HSE06 on r2SCAN geometries gives MgZnO2 (Pmc21) with Sb on 6.25% of the Mg sites (1.3×10²¹ cm⁻³) (ordered alloy, periodic array of neutral dopants, at the undoped r2SCAN lattice, site symmetry m, no spin-orbit coupling) (remark: this method missed its lab check; another form is close in energy, and other methods may prefer it) a rise of the absorption edge (undoped host with as many electrons in rigid bands) of 1.117 eV, an optical effective mass (undoped host with as many electrons in rigid bands) of 0.488 m_e and a unscreened plasma energy (undoped host with as many electrons in rigid bands) of 1.93 eV.
TASK on r2SCAN geometries predicts that phosphorus-doped CdTe (F-43m) with a dopant concentration of 4.5×10²⁰ atoms/cm³ (3.12% of the tellurium replaced) (neutral dopants in a periodic supercell, lattice constants fixed at the undoped r2SCAN+rVV10 values, without SOC) (remark: the same calculation in HSE06 missed its lab check) has a rise of the absorption edge of 0.203 eV, an optical effective mass of the holes of 0.635 m_e and a unscreened plasma energy of 0.990 eV.
LAK on r2SCAN geometries gives bromine-doped ZnTe (F-43m) with a dopant concentration of 5.6×10²⁰ atoms/cm³ (3.12% of the tellurium replaced) (neutral dopants in a periodic supercell, lattice constants fixed at the undoped r2SCAN+rVV10 values, without SOC) (remark: the same calculation in HSE06 missed its lab check; the sampled k-points may miss some valleys) a rise of the absorption edge (undoped host with as many electrons in jellium) of 0.523 eV, an optical effective mass (undoped host with as many electrons in jellium) of 0.254 m_e and a unscreened plasma energy (undoped host with as many electrons in jellium) of 1.74 eV.
LAK on r2SCAN geometries gives heavily lithium-doped ZnSe (F-43m, 1.4×10²¹ dopant atoms/cm³ on 6.25% of the zinc sites) (periodically repeated neutral dopants, lattice constants fixed at the undoped r2SCAN values, no SOC) (remark: the same calculation in HSE06 missed its lab check) a rise of the absorption edge of 0.525 eV, an optical effective mass of the holes of 0.788 m_e and a unscreened plasma energy of 1.55 eV.
r²SCAN predicts that antimony-doped CdTe (F-43m) with a dopant concentration of 4.5×10²⁰ atoms/cm³ (3.12% of the tellurium replaced) (neutral dopants in a periodic supercell, lattice constants fixed at the undoped r2SCAN+rVV10 values, without SOC) (remark: the same calculation in HSE06 missed its lab check) has a rise of the absorption edge of 0.133 eV.
HSE06 on r2SCAN geometries predicts that GaAlAs2 (P-4m2) with Se on 3.12% of the As sites (6.8×10²⁰ cm⁻³) (ordered alloy, periodic array of neutral dopants, at the undoped r2SCAN lattice, no spin-orbit coupling) (remark: this method missed its lab check) has a rise of the absorption edge (undoped host with as many electrons in rigid bands) of 0.358 eV, an optical effective mass (undoped host with as many electrons in rigid bands) of 0.325 m_e and a unscreened plasma energy (undoped host with as many electrons in rigid bands) of 1.70 eV.
TASK on r2SCAN geometries predicts that heavily nitrogen-doped ZnTe (F-43m, 1.1×10²¹ dopant atoms/cm³ on 6.25% of the tellurium sites) (neutral dopants in a periodic supercell, lattice constants fixed at the undoped r2SCAN+rVV10 values, without SOC) (remark: the same calculation in HSE06 missed its lab check) has a rise of the absorption edge (undoped host with as many holes in rigid bands) of 0.452 eV, an optical effective mass (undoped host with as many holes in rigid bands) of 0.537 m_e and a unscreened plasma energy (undoped host with as many holes in rigid bands) of 1.69 eV.
TASK on r2SCAN geometries predicts that tin-doped InSb (F-43m) with a dopant concentration of 9.0×10²⁰ atoms/cm³ (6.25% of the indium replaced) (neutral dopants in a periodic supercell, lattice constants fixed at the undoped r2SCAN+rVV10 values, without SOC) (remark: the same calculation in HSE06 missed its lab check; the sampled k-points may miss some valleys) has a rise of the absorption edge (undoped host with as many electrons in jellium) of 1.194 eV, an optical effective mass (undoped host with as many electrons in jellium) of 0.213 m_e and a unscreened plasma energy (undoped host with as many electrons in jellium) of 2.41 eV.